Ca1 Si2 in No. 166, Ca(Si), the 6c Si site whose nearest neighbor is Si at 2.43 Å by RPBE + dilute-defect thermodynamics (remark: not checked against measurements) -> low-temperature effective formation energy at exact stoichiometry 3.81 eV
Ca1 Si1 in No. 63, V(Ca) by RPBE + dilute-defect thermodynamics (remark: not checked against measurements) -> low-temperature effective formation energy at exact stoichiometry 1.24 eV
Pd1 Si1 in No. 62, V(Si) by r2SCAN + dilute-defect thermodynamics (remark: not checked against measurements) -> low-temperature effective formation energy at exact stoichiometry 0.81 eV
Hf2Si in I4/mcm, interstitial Hf by r2SCAN + dilute-defect thermodynamics (remark: not checked against measurements) -> low-temperature effective formation energy at exact stoichiometry 7.71 eV
Hf1 Si2 in No. 63, V(Hf) by PBEsol + dilute-defect thermodynamics (remark: not checked against measurements) -> low-temperature effective formation energy at exact stoichiometry 0.82 eV
Al5 W1 in No. 182, Al(W) by RPBE + dilute-defect thermodynamics (remark: not checked against measurements) -> low-temperature effective formation energy at exact stoichiometry 1.38 eV
Ru2Si in Pnma, Ru vacancy, the 4c Ru site whose nearest neighbor is Si at 2.45 Å by PBEsol + dilute-defect thermodynamics (remark: not checked against measurements) -> low-temperature effective formation energy at exact stoichiometry 1.86 eV
NbSi2 in P6222, off-center Si on Nb's site by PBEsol + dilute-defect thermodynamics (remark: not checked against measurements) -> low-temperature effective formation energy at exact stoichiometry 3.22 eV
Ni1 Si1 in No. 62, V(Si) by RPBE + dilute-defect thermodynamics (remark: not checked against measurements) -> low-temperature effective formation energy at exact stoichiometry 1.26 eV
Al1 Re2 in No. 139, V(Re) by r2SCAN + dilute-defect thermodynamics (remark: not checked against measurements) -> low-temperature effective formation energy at exact stoichiometry 2.66 eV
Pd2Al3 in P-3m1, Al vacancy, the 2d Al site by r2SCAN + dilute-defect thermodynamics (remark: not checked against measurements) -> low-temperature effective formation energy at exact stoichiometry 2.27 eV
Al4 Ca1 in No. 139, V(Al), the 4e Al site by RPBE + dilute-defect thermodynamics (remark: not checked against measurements) -> low-temperature effective formation energy at exact stoichiometry 0.56 eV
CuAl in C2/m, Cu vacancy, the 2a Cu site, cell with β = 125° by r2SCAN + dilute-defect thermodynamics (remark: not checked against measurements) -> low-temperature effective formation energy at exact stoichiometry 0.78 eV
Ta2Si in I4/mcm, interstitial Si by r2SCAN + dilute-defect thermodynamics (remark: not checked against measurements; a host atom left its site as it relaxed) -> low-temperature effective formation energy at exact stoichiometry 5.40 eV
Al3 Ti1 in No. 139, Ti(Al), the 4d Al site, D022 structure by RPBE + dilute-defect thermodynamics (remark: not checked against measurements) -> low-temperature effective formation energy at exact stoichiometry 1.62 eV
Si2 Ta1 in No. 180, Ta(Si) by r2SCAN + dilute-defect thermodynamics (remark: not checked against measurements) -> low-temperature effective formation energy at exact stoichiometry 3.32 eV
Os1 Si1 in No. 221, V(Si) by PBEsol + dilute-defect thermodynamics (remark: not checked against measurements; may not be converged with the cell's size) -> low-temperature effective formation energy at exact stoichiometry 1.15 eV
Al2La in Fd-3m, interstitial Al by r2SCAN + dilute-defect thermodynamics (remark: not checked against measurements) -> low-temperature effective formation energy at exact stoichiometry 3.03 eV
Rh2 Si1 in No. 62, Si(Rh), the 4c Rh site whose nearest neighbor is Si at 2.47 Å by PBEsol + dilute-defect thermodynamics (remark: not checked against measurements) -> low-temperature effective formation energy at exact stoichiometry 2.59 eV
ZrSi in Cmcm, interstitial Si by r2SCAN + dilute-defect thermodynamics (remark: not checked against measurements) -> low-temperature effective formation energy at exact stoichiometry 4.63 eV
Al1 Rh1 in No. 221, Rh(Al) by PBEsol + dilute-defect thermodynamics (remark: not checked against measurements) -> low-temperature effective formation energy at exact stoichiometry 2.29 eV
Al3 Nb1 in No. 139, Alᵢ, D022 structure by PBEsol + dilute-defect thermodynamics (remark: not checked against measurements; a host atom left its site as it relaxed; may not be converged with the cell's size) -> low-temperature effective formation energy at exact stoichiometry 3.65 eV
W5Si3 in I4/mcm, interstitial Si by r2SCAN + dilute-defect thermodynamics (remark: not checked against measurements) -> low-temperature effective formation energy at exact stoichiometry 5.48 eV
Lu1 Si1 in No. 63, Siᵢ by r2SCAN + dilute-defect thermodynamics (remark: not checked against measurements) -> low-temperature effective formation energy at exact stoichiometry 3.55 eV